## gaseous Zr(iPr)(OMe)3, name: isopropyltrimethoxozirconium
G0W0@ωB97X-D3(BJ)//ωB97X-D3(BJ) results
remark: not checked against measurements
binding energy of occupied level 19 (counted from the highest, with levels of like energy grouped): 29.8 eV
binding energy of occupied level 20 (counted from the highest, with levels of like energy grouped): 36.7 eV

## O vacancy with added N near the interface of HfO2/SiO2 on Si0.75Ge0.25(001) strained to Si, within the amorphous SiO₂ network, 0.1 Å beyond interface 1, where the upper (001) surface of Si₀.₇₅Ge₀.₂₅ joins it
hybrid DFT (HSE06) results
remark: one site in one model; not checked against measurements
passivation reaction energy (negative if exothermic) exchanging atoms with N2 molecules (Fermi level at mid-gap of Si0.75Ge0.25): -0.56 eV
passivation reaction energy (negative if exothermic) from NH3, releasing 3/2 H2 (Fermi level at mid-gap of Si0.75Ge0.25): 0.55 eV

## O vacancy close to the In₀.₅Ga₀.₅As(110)/Al₂O₃ interface, 1.8 Å into the amorphous Al2O3 from interface 2, the lower (110) face of In0.5Ga0.5As against Al2O3, at a site bonded to 3 Al
hybrid DFT (HSE06) results
remark: one site in one model; shallow levels aren't counted
stable charge across the gap of In0.5Ga0.5As: 0.00 e

## the gas-phase dissociative electron attachment e⁻ + Ni(allyl)(hfac) → Ni(allyl) + hfac⁻, hfac: hexafluoroacetylacetonato
r2SCAN-D4//ωB97X-D3(BJ) results
remark: not checked against measurements
thermochemical threshold energy at 0 K: 1.30 eV

## a-InZnO (In:Zn = 2:1), O atom (bonded to 2 In and 2 Zn at 1.93 to 2.30 Å), pristine, quenched model 8
DFT (r2SCAN) results
remark: such values missed their lab check; a learned potential made the glass; the sign means little, as η is near 1
quadrupole coupling C_Q of ¹⁷O: 2.62 MHz
field-gradient asymmetry η: 0.97

## Ga dopant at the fcc-Cu Σ17[001](410) STGB, A = 0.79 nm² per solute
DFT-PBEsol results
remark: the same calculation in r2SCAN missed its lab check
segregation energy from a substitutional site in bulk Cu (negative if bound) (most stable site): -0.18 eV

## a-InGaZnO₄ with 6.9 surface OH sites per nm², band of the Hf-O stretch of OH bonded to Ga and Hf (one mode per cell) at the reacting site after the step O-HfCl3* + H2O → O-HfCl2(OH)* + HCl (earlier: HfCl4 binds at O-H and loses Cl as HCl), cell area 1.2 nm²
rev-vdW-DF2 results
remark: such values missed their lab check in r2SCAN+rVV10; one small patch, and a learned potential made the glass; other bonds also changed, which the equation doesn't show; the product may have lower forms
harmonic wavenumber: 515 cm-1

## monoclinic ZrO₂, C–Nb complex (C_O–Nb_Zr), charge -1, on the O site with 4 Zr at 2.15 to 2.27 Å, atom: C with 1 Nb at 1.93 Å and 3 Zr at 2.20 to 2.28 Å, part of the defect
DFT (r2SCAN) results
Bader charge of C (ground state): -1.60 e

## unmodified GaN (101̄0) surface, ordered monolayer of the thiol C11H24OS (R-SH → RS* + H*, R = 11-hydroxyundecyl, H* on a surface anion)
BEEF-vdW on rev-vdW-DF2 geometries results
remark: this kind of calculation missed its lab check
packing density with the lowest energy per molecule (out of 2.43, 3.04 and 4.06): 3.04 molecules/nm²

## gas-phase dissociative electron attachment e⁻ + Ti(OMe)3(OSiMe3) → Ti(OMe)3⁻ + OSiMe3
r2SCAN-D4//ωB97X-D3(BJ) results
remark: not checked against measurements
thermochemical threshold energy at 0 K: 4.93 eV

## Si [Fd3̄m, no. 227], cleavage along the (310) plane, atoms of one plane partitioned between the two half-crystals
DFT (r2SCAN) results
remark: this cut was chosen for its relaxed work, and a flat one may break fewer bonds; on a k-mesh that may miss the band edges
computed band gap (at a rigid opening of 0.15 Å): 0.78 eV
computed band gap (at a rigid opening of 0.3 Å): 0.67 eV
computed band gap (at a rigid opening of 0.45 Å): 0.48 eV
computed band gap (at a rigid opening of 0.6 Å): 0.25 eV
computed band gap (at a rigid opening of 0.76 Å): 0.00 eV
computed band gap (at a rigid opening of 0.8 Å): 0.00 eV

## Ge-Si bond breaking by H2O, with assistance from H₃PO₄, in the water-solvated Ge(OH)₃-SiH₃ cluster model of SiGe, 1 M etchant, 3 more waters treated explicitly, associative channel, distinct from the lowest-lying path found
ωB97M-V/C-PCM//B3LYP-D4 results
remark: this method missed its lab check; ωB97M-V's barriers for Ge and SiGe are far above those from measured etch rates
Gibbs energy barrier at 25 °C (largest rise from the reactants or any minimum reached first): 199.8 kJ/mol

## reaction SiH4* → SiH3* + H* on Si-terminated tetragonal MoSi2(112) precovered with 3.6 (Cp) per nm², surface cell area 1.65 nm²
r2SCAN+rVV10//rev-vdW-DF2 results
remark: the same calculation in rev-vdW-DF2 missed its lab check on clean surfaces' barriers; the layer rearranges into a higher form than its reference, and a lower one may exist; the barrier may be too high, as the path starts above the reactants' lowest state; the search may have missed a lower arrangement of the layer
reverse activation barrier from the separately adsorbed products: 1.52 eV

## amorphous In-Zn oxide (In:Zn = 1:1), O atom (bonded to 2 In and 2 Zn at 1.95 to 2.21 Å), defect-free, quenched sample 7
DFT (r2SCAN) results
remark: such values missed their lab check; a learned potential made the glass
quadrupole coupling C_Q of ¹⁷O: 3.05 MHz
field-gradient asymmetry η: 0.87

## β-Ga₂O₃, S–vacancy complex (S_O–Va_Ga), charge 0, spin 1/2, on the Ga site with 4 O at a mean 1.84 Å and the O site with 3 Ga at a mean 1.87 Å, about C1 symmetry, nucleus: O with 3 Ga at 1.92 to 1.98 Å, 2.4 Å from the atom with the most spin
hybrid DFT (HSE06) results
remark: a lower, rearranged state exists
isotropic ¹⁷O hyperfine coupling a: -116 MHz
axial ¹⁷O hyperfine coupling b (A∥ = a + 2b): -34.1 MHz
net spin on the atom (in its Voronoi cell): 0.207 electrons
net s spin on the atom (in its PAW sphere): 0.015 electrons
net p spin on the atom (in its PAW sphere): 0.177 electrons

## the reaction AlCl* → Al* + Cl* on Rh(100)
r2SCAN+rVV10//rev-vdW-DF2 results
remark: this method puts whole depositions too far uphill
reaction energy (each species adsorbed separately): -0.02 eV